Calculated properties

Task: estimate the r²SCAN result for BaPt5 [P6/mmm] (+1.5% biaxial strain in the (0001) plane) (remark: doubtful).
Answer: strain energy 5.437 meV per atom